Calculated properties

Within transition-state theory on optB88-vdW//r2SCAN+rVV10, the reaction O-[C3H9Si]* + MoO2Cl2 → O-MoO2Cl* + [C3H9Si]Cl at a full inhibitor layer of hexamethyldisilazane (bound by SiMe3(NHSiMe3) + H* → SiC3H9* + SiC3H11N; 2.8 per nm²), less one molecule per cell, on a-SiO2 with an OH site density of 4.1 sites/nm² (1.45 nm² supercell, gas pressure 10 Pa) (remark: not checked against measurements; one patch of a glass that a learned potential made; the slab has a lower form; with estimated vibrations) is found to have a log10 of the net rate per site in s⁻¹ at 250 °C, for this reaction in the absence of competing ones of -9.1, a log10 of the net rate per site in s⁻¹ at 400 °C, for this reaction in the absence of competing ones of -7.1 and a log10 of the net rate per site in s⁻¹ at 550 °C, for this reaction in the absence of competing ones of -5.8.
The reaction Ru(dmbd)(CO)3 → Ru(dmbd)(CO)3* (between the inhibitors; Ru(dmbd)(CO)3 = tricarbonyl(2,3-dimethylbutadiene)ruthenium) at a full inhibitor layer of butanal (bound by butanal → C4H7O* + ½ H2; 3.8 per nm²), less one molecule per cell, on bare ruthenium(0001) (1.57 nm² supercell, gas pressure 10 Pa) was studied in transition-state theory on optB88-vdW//r2SCAN+rVV10 (remark: not checked against measurements; from a constrained structure, not a true saddle; the inhibitors move aside, over an unknown barrier; the top may be a constrained point on the way into the layer; with estimated vibrations), where its log10 of the net rate per site in s⁻¹ at 150 °C, for this reaction in the absence of competing ones equals -7.3, its log10 of the net rate per site in s⁻¹ at 250 °C, for this reaction in the absence of competing ones equals -6.4 and its log10 of the net rate per site in s⁻¹ at 350 °C, for this reaction in the absence of competing ones equals -5.8.
The reaction [C2H5O]* + HfCl4 → Cl* + [C2H5O]HfCl3 at a full inhibitor layer of ethanol (bound by EtOH + OH* → C2H5O* + H2O; 5.4 per nm²) on a-Al2O3 with an OH site density of 7.2 sites/nm² (1.11 nm² supercell, gas pressure 10 Pa) was studied in transition-state theory on r2SCAN+rVV10 (remark: not checked against measurements; from a constrained structure, not a true saddle; one patch of a glass that a learned potential made; the slab has a lower form; with estimated vibrations), where its log10 of the net rate per site in s⁻¹ at 150 °C, for this reaction in the absence of competing ones equals 4.1, its log10 of the net rate per site in s⁻¹ at 250 °C, for this reaction in the absence of competing ones equals 3.7 and its log10 of the net rate per site in s⁻¹ at 350 °C, for this reaction in the absence of competing ones equals 3.2.
Within transition-state theory on HSE06-D3(BJ)//r2SCAN+rVV10, the reaction RuCpEt(CO)2 → Ru(C5H5)Et(CO)* + CO (RuCpEt(CO)2 = dicarbonyl(cyclopentadienyl)(ethyl)ruthenium) at a full inhibitor layer of acetylacetone (enol) (bound by Hacac + NH2* → C5H7O2* + NH3; 3.4 per nm²) on amorphous Si3N4 with 4.3 NH2 and 4.3 NH per nm² (1.16 nm² cell, gas at 10 Pa) (remark: not checked against measurements; a structure isn't fully relaxed; from a constrained structure, not a true saddle; its edge-sharing tetrahedra may be unusually reactive; one patch of a glass that a learned potential made; the final products' energy is unknown; the slab has a lower form; with estimated vibrations) is found to have a log10 of the net rate per site in s⁻¹ at 150 °C, for this reaction in the absence of competing ones of -85.4, a log10 of the net rate per site in s⁻¹ at 250 °C, for this reaction in the absence of competing ones of -69.2 and a log10 of the net rate per site in s⁻¹ at 350 °C, for this reaction in the absence of competing ones of -58.2.